Calculated properties

| crystal | space group | method | total magnetic moment per atom [μ_B/atom] |
|---|---|---|---|
| Cs2ZnPdF6 | Fm-3m, cubic | r²SCAN+rVV10 | 0.00 |
| PbFCl-type lead fluoroiodide | - | HSE06+D3 | 0.00 |
| CaRu2SiAs | P4/mmm | r²SCAN+rVV10 | 0.00 |
| BaTiO3 | Amm2 | DFT (PBE) | 0.00 |
| MnCuSn | P4/nmm, tetragonal | r2SCAN meta-GGA | 1.36 |
| Na2Zn(C2O4)2 | P-1, triclinic | HSE06 hybrid DFT | 0.00 |
| Rb3CoO3Br | P-1, triclinic | r²SCAN+U | 0.00 |
| Y5Pd2Bi | I4/mcm | r2SCAN meta-GGA | 0.00 |
| SrLaCuH6 | Cm, monoclinic | r²SCANh | 0.00 |
| YPt2Al | Pnma | DFT (PBE) | 0.00 |
| NaCrP2S6 | C2/c | r²SCAN+rVV10 | 0.00 |
| KNaPd2S4 | P2_1/m, monoclinic | r²SCAN+rVV10 | 0.00 |